First-principles data

Formula; Functional; Remark; Result
Ti diffusion along the Σ11 symmetric tilt grain boundary of fcc Ir with boundary plane (113) and tilt axis [1-10]; PBEsol; the same calculation in r2SCAN missed its lab check; "ΔE_sub of Ti relative to the most stable Ti state there 0.00 eV; excess energy of the Ti_Ir–V_Ir defect complex over the most favorable Ti state there 1.48 eV"
Ti migration along the Σ5 (210)[001] symmetric tilt grain boundary in fcc Rh; r²SCAN; this method missed its lab check; "ΔE_sub of Ti relative to the most stable Ti state there 0.00 eV; excess energy of the Ti_Rh–V_Rh defect complex over the most favorable Ti state there 1.04 eV; energy penalty for Ti as an interstitial or interstitialcy relative to its most stable state there 1.06 eV"